Calculated properties

compound	method	remark	adsorption energy from the free atom (negative if bound) [eV]
a single Ru adatom on Cu(111) with Mn in a quarter of its top layer	RPBE	the same calculation in r2SCAN+rVV10 missed its lab check on metal adatoms; the program warned about an electronic state; functionals disagree on its spin; the added element's arrangement is assumed	-3.325
single adatom of Cu on Ru(0001) with one quarter of its top-layer sites taken by Sb	RPBE	the same calculation in r2SCAN+rVV10 missed its lab check on metal adatoms; the added element's arrangement is assumed	-2.439